PBEsol+U gives Ca2TiMnO6 [Fm-3m] (remark: not the ground state; doubtful) a conduction-band effective mass of 0.43 m₀.

DFT-PBEsol gives Tl₂Ge₂Cl₃Br₃ [P4̄m2] (remark: doubtful: the gap is so narrow that the bands may be inverted) a conduction-band effective mass of 0.06 m₀.

WC gives Nb₂PbLi₂O₇ [I4/mmm] a conduction-band effective mass of 0.42 m₀.

AM05 gives TlKH₄N₂ [Pm] a conduction-band effective mass of 0.49 m₀.

DFT-PBE predicts that Hf3TiO8 [P4/mmm] (remark: doubtful) has a conduction-band effective mass of 2.11 m₀.

DFT-PBEsol gives a free-standing 2D crystal of BiSbSeTe₂ (uniaxial ΔL/L_0 = +3.2% along the in-plane direction orthogonal to a shortest lattice vector) a conduction-band effective mass of 0.09 m₀.

TASK predicts that BAs [F4̄3m] (in the BP lattice) has a conduction-band effective mass of 0.27 m₀.

DFT-r2SCAN predicts that In₃GaCd₂O₈ [R3̄m] has a conduction-band effective mass of 0.20 m₀.

DFT (LDA) predicts that WMoS2Se2 [Pm] (-4.5% biaxial strain in the (001) plane) (remark: doubtful) has a conduction-band effective mass of 0.41 m₀.

DFT-PBE predicts that CaSrSn2O6 [P4/mmm] has a conduction-band effective mass of 0.22 m₀.

DFT-r2SCAN predicts that Ta₄Na₂O₁₁ [R3̄c] has a conduction-band effective mass of 1.74 m₀.

PBEsol+D3 predicts that LiInRbKCl₆ [F4̄3m] has a conduction-band effective mass of 0.47 m₀.